a free-standing (100) film of 8 cation layers cut from tetragonal (P42/nmc) Hf0.5Zr0.5O2, indexed on a 3.6 × 3.6 × 5.2 Å cell, Hf and Zr in alternate planes, with 1 × (3 O replaced by 2 N) on each face per 37 Å² cell by r²SCAN+rVV10 (remark: not checked against measurements; it may have no barrier to the lower form; only metastable) → mean cation Bader charge in cation layer 7 (counted from the face with the higher vacuum level) 2.59 e, mean cation Bader charge in cation layer 8 (counted from the face with the higher vacuum level) 2.44 e